Formula  Case  Theory  Remark  Reactant-state energy measured from the neutral passivated site and a gas-phase NH3 molecule at infinite separation [eV]  Transition-state energy ETS referenced to the isolated neutral passivated dangling bond and NH3(g) [eV]
Si(001)/SiO2 interface, model 2  Si dangling bond (backed by three Si, a centre of the Pb family) near the interface, 1.2 Å into the Si from interface 2, total charge 0, reaction: Si-H + NH3 → Si-NH2 + H2  r2SCAN+rVV10  one path at one site in one model; the bonds that change differ from those named; not checked against measurements  -0.27  1.72